{"formula": "triclinic CsGaBr6", "sg": "P1, no. 1", "xc": "r²SCAN", "crystal density [g/cm^3]": 3.529, "mean NN distance [Å]": 2.531, "unit-cell parameter a [Å]": 6.706, "b [Å]": 6.903, "c [Å]": 7.684, "⟨dNN⟩ (Cs site, 10-fold coordination) [Å]": 3.889}
{"formula": "triclinic C16H4Cl4N4", "sg": "P-1, no. 2", "case": "biaxial ε∥ = +0.5%, (010) plane", "xc": "r²SCAN+D3(BJ)-ATM", "remark": "doubtful", "hole effective mass (harmonic mean over directions) [m_e]": 1.273}
{"formula": "monoclinic Hf2Zr2Se7Te", "sg": "Pm, no. 6", "xc": "HSE06+D3", "calculated Eg (direct) [eV]": 0.499}
{"formula": "tetragonal In2GaAl2Sb5", "sg": "I-4m2, no. 119", "xc": "PET-OMAD-S (machine-learned potential)", "single-crystal elastic constant C44 [GPa]": 30.99, "Poisson's ratio νH in the Hill approximation": 0.282, "estimated Vickers hardness (empirical correlation) [GPa]": 3.560, "longitudinal acoustic velocity (polycrystalline average) [km s⁻¹]": 3.889, "shear sound speed (polycrystalline) [km s⁻¹]": 2.142, "ΘD (elastic) [K]": 226.0}
{"formula": "monoclinic Cs3K3H4F2", "sg": "C2, no. 5", "xc": "r²SCAN", "formation energy from the elements [eV per atom]": -1.12}
{"formula": "Cl", "sg": "Cmce", "case": "at 6 GPa", "xc": "vdW-DF-cx", "remark": "doubtful", "hole effective mass (harmonic mean over directions) [m_e]": 2.316}
{"formula": "orthorhombic MnCo2Pt5", "sg": "Cmmm, no. 65", "xc": "SevenNet-0 (machine-learned potential)", "remark": "without LO-TO splitting", "top zone-centre optical mode [cm-1]": 185}
{"formula": "tetragonal La2CoGa8", "sg": "P4/mmm, no. 123", "case": "+2% [100] uniaxial strain", "xc": "PET-OMat-S (machine-learned potential)", "average volume per atom [A^3/atom]": 20.4}
{"formula": "SnGeSeTe", "sg": "R3m", "case": "+1% biaxial strain in the (10-10) plane", "xc": "mBEEF", "calculated band gap Eg [eV]": 0.40}
{"formula": "orthorhombic Pt3PbSb2", "sg": "Cmcm, no. 63", "xc": "r²SCAN+rVV10+SOC", "remark": "doubtful: it includes the strain energy of another functional's geometry", "formation energy from the elements [eV per atom]": -0.34}
{"formula": "rhombohedral SrPdCl6", "sg": "R-3m, no. 166", "xc": "PET-MAD-S 1.6 (machine-learned potential)", "remark": "doubtful: it relaxed to a cell whose proportions differ from the given one's by over 8%", "lowest zone-center optical phonon frequency (negative if imaginary) [cm-1]": 33.79}
{"formula": "cubic NbRuFeIn", "sg": "F-43m, no. 216", "xc": "vdW-DF3-opt2", "single-crystal elastic constant C44 [GPa]": 96.13, "Poisson's ratio νH in the Hill approximation": 0.312, "longitudinal acoustic velocity (polycrystalline average) [km s⁻¹]": 5.777, "shear sound speed (polycrystalline) [km s⁻¹]": 3.017, "ΘD (elastic) [K]": 407.1}